{"compound": "Pd5TiP", "space_group": "P4/mmm, tetragonal", "method": "vdW-DF-C09", "formation energy [eV/atom]": -0.60}
{"compound": "PtTi4", "space_group": "R-3m, rhombohedral", "method": "r2SCAN+SOC", "formation energy [eV/atom]": -0.49}
{"compound": "SrS3", "space_group": "P-421m, tetragonal", "method": "DFT-r2SCAN", "formation energy [eV/atom]": -1.22}
{"compound": "TlK2PO4", "space_group": "Imm2, orthorhombic", "method": "DFT-r2SCAN", "formation energy [eV/atom]": -2.14}
{"compound": "ZnCdI4", "space_group": "P2221", "method": "optB88-vdW", "formation energy [eV/atom]": -0.91}
{"compound": "ScPO4", "space_group": "Cmmm", "method": "MACE-MPA-0 (machine-learned potential)", "formation energy [eV/atom]": -2.59}
{"compound": "Cd4SSeTe2", "space_group": "Amm2, orthorhombic", "method": "mBEEF", "formation energy [eV/atom]": -0.61}
{"compound": "Cu7Ni", "space_group": "Fm-3m, cubic", "method": "PET-OMat-S (machine-learned potential)", "formation energy [eV/atom]": 0.00}